Simulation summary

aqueous cleavage of the Ge-Ge bond of Ge(OGeH3)2(GeH3)-GeH3 (a cluster model of germanium under its native oxide) by F⁻, 3 extra explicit H2O, [etchant] = 1 M, direct route, no adduct | ωB97M-V/SMD//B3LYP-D4 (remark: this method missed its lab check; ωB97M-V's barriers for Ge and SiGe are far above those from measured etch rates) | Gibbs free energy of activation ΔG‡ at 25 °C for the greatest climb from the reactants or any previously reached minimum: 117.9 kJ/mol | per-bond log10 TST rate (rate in s⁻¹) for 1 M etchant at T = 25 °C: -7.9 | log_10 of the per-bond second-order Eyring rate constant (M⁻¹ s⁻¹) at 25 °C in the dilute limit: -7.9
amorphous 1:1:2 indium-gallium-zinc oxide, Ga atom (neighbours O at 1.90, 2.00, 2.03, 2.09 and 2.17 Å; H at 1.72 Å; nearest metal In at 2.93 Å; 1.72 Å from the defect) at interstitial H (charge -1; as H on metal; nearest metals Ga at 1.7 Å, Zn at 2.2 Å, In at 2.2 Å, Zn at 2.8 Å and In at 3.1 Å) | HSE06 on r2SCAN geometries (remark: such values missed their lab check; a learned potential made the glass; usually not the lowest form at this charge; the sign means little, as η is near 1) | ⁷¹Ga NMR quadrupolar coupling parameter C_Q: 22.7 MHz | asymmetry parameter of the nuclear quadrupole interaction: 0.96
the reaction Pt(CH3)2(Cp)* → Pt(CH3)(Cp)* + CH3* on Pt(111) | harmonic transition-state theory on optB88-vdW//rev-vdW-DF2 (remark: the same calculation in rev-vdW-DF2 missed its lab check on barriers; an adsorbate's ring lies on the surface, and has nearly left its metal) | log₁₀ of the forward rate constant k_f (s⁻¹) at 200 °C: 6.3 | log₁₀ of the forward rate constant k_f (s⁻¹) at 300 °C: 7.4 | log₁₀ of the forward rate constant k_f (s⁻¹) at 400 °C: 8.1 | log10 k_b (s⁻¹ per site, unit coverages) at 300 °C: 4.2
(0001)-oriented α-Al2O3 with a hydroxylated surface (15.3 bridging OH sites/nm²), band of the Al-O stretch of OH bonded to two Al (mixed with the bend of OH bonded to two Al; 3 modes per cell) at the reacting site after the step O-H* + MoCl5 → O-MoCl4* + HCl, cell area 1.4 nm² | rev-vdW-DF2 (remark: such values missed their lab check in r2SCAN+rVV10; the product may have lower forms; less sure, as it couples to atoms that were held) | intensity-weighted harmonic frequency ΣI_iω_i/ΣI_i: 705 cm⁻¹
2×1-reconstructed silicon (100) surface with each dimer capped by one OH and one H, every OH at the same end along the row, reaction O-H* + O-Zr(C5H5)(NMe2)2* → (O)2Zr(C5H5)(NMe2)* + HNMe2 (later ligand exchange; following O-H* + ZrCp(NMe2)3 → O-Zr(C5H5)(NMe2)2* + HNMe2; the grafted Zr is bonded to one O of the surface), 1.18 nm² supercell | r2SCAN+rVV10 (remark: so low a frequency is only rough) | lower bound on the imaginary frequency of the transition state: 54 cm⁻¹
α-gallium nitride, P_N-P_N pair, charge +1, spin 1/2, about Cs symmetry, nucleus: Ga with 4 N at 1.93 to 1.95 Å, 5.04 Å from the atom with the most spin, mean of 2 alike | DD-PBE0 on HSE06 geometries (remark: this charge is never the stable one) | ⁶⁹Ga quadrupolar coupling constant C_Q: -5.51 MHz | ∫(ρ↑ − ρ↓) dV over the atom's Voronoi cell: 0.004 electrons
hydroxylated anatase TiO2(001) surface (4.7 terminal OH/nm²), Si atom (in SiH3; bonded to 3 H, and to O of the surface) of the adsorbed product of the step O-H* + SiH3(NiPr2) → O-SiH3* + HNiPr2, adsorption density 0.78 nm⁻² | HSE06 ΔSCF on r2SCAN+rVV10 geometries (remark: not checked against measurements; the real surface's full reconstruction is left out; the product may have lower forms) | Si 2p3/2 CLS (reference: Si bonded to 3 H and N in SiH3(NiPr2) gas): 0.28 eV
IrSi (Pnma), Rh migration by the vacancy mechanism, on Ir's site, paired with a vacancy of Ir, axes b < a < c | r²SCAN | rhodium Bader net charge in the minimum-energy state: -0.78 e | magnetic moment of Rh in the lowest-energy state: 0 Bohr magnetons | defect-induced volume change upon relaxation, lowest-energy state: -4.7 Å^3 | nearest rhodium-silicon separation in the lowest-energy state: 2.38 Å | nearest rhodium-iridium separation in the lowest-energy state: 2.80 Å